Computed values

| compound | symmetry | case | experimental value | method | remark | enthalpy of formation [eV/atom] |
|---|---|---|---|---|---|---|
| Lu8MnZn3 | P63mc | - | - | GGA-PBE | - | -0.14 |
| HfTiC₂ | R3̄m | - | - | vdW-DF-cx | doubtful: it includes the strain energy of another functional's geometry | -1.01 |
| Al₂TaNbO₈ | Pnc2 | - | - | DFT-LDA | doubtful: it includes the strain energy of another functional's geometry | -3.34 |
| β-AlGaO₃ | - | - | - | GGA-PBEsol | doubtful: it includes the strain energy of another functional's geometry | -2.49 |
| BiP2 | P21/m | - | - | MACE-MPA-0 (machine-learned potential) | doubtful: it includes the strain energy of another functional's geometry | 0.21 |
| B2CTe | P3m1 | - | - | DFT-LDA | - | 0.86 |
| NaAgCoO₂ | C2/m | - | - | PBE+U | - | -1.12 |
| HfTi₃O₈ | P2/m | - | - | SevenNet-l3i5 (machine-learned potential) | - | -3.12 |
| GeSb₂Se₂Te₂ | R3̄m | - | - | GGA-PBE | - | 0.01 |
| BaSr2MgSi2O8 | P-3m1 | - | - | PW91 | doubtful: it includes the strain energy of another functional's geometry | -2.99 |
| Zr2TiSnTe8 | P2/m | - | - | PBE+D3(BJ) | - | -0.61 |
| Zr3Al | P63/mmc | - | - | DFT-LDA | doubtful: it includes the strain energy of another functional's geometry | -0.29 |
| NbCoAl₂ | P4/mmm | - | - | GGA-PBEsol | - | -0.31 |
| Sn3N4 | P31c | - | - | DFT-LDA | doubtful: it includes the strain energy of another functional's geometry | 0.03 |
| zinc tin nitride | R3m | - | - | PBE+D3(BJ) | doubtful: it includes the strain energy of another functional's geometry | 0.07 |
| IrRu₃O₈ | Cmmm | - | - | GGA-PBEsol | - | -1.08 |
| Hf3Zr2Se10 | P-3m1 | - | - | DFT-LDA | doubtful: it includes the strain energy of another functional's geometry | -1.33 |
| AuGaSeTe | I2₁2₁2₁ | - | - | SevenNet-l3i5+D3(BJ) (machine-learned potential) | - | -0.20 |
| Sr₂BiNbO₆ | P4/mmm | - | - | GGA-PBE | - | -2.28 |
| 4H-carborundum | P6₃mc | initial symmetry P63mc | formation enthalpy -66.6 kJ/mol (4H) | r2SCAN+D4 | - | -0.38 |
| K2TaNbSe6 | Pmm2 | - | - | GGA-PBEsol | doubtful: it includes the strain energy of another functional's geometry | -0.73 |
| Hf₃S₄Se₂ | Cm | - | - | PBE+D3(BJ) | - | -1.58 |
| SrPbRu₂O₆ | Imm2 | - | - | GGA-PBE | - | -1.39 |
| Sn₃Ge₂Si | P3m1 | - | - | MACE-MPA-0 (machine-learned potential) | - | 0.10 |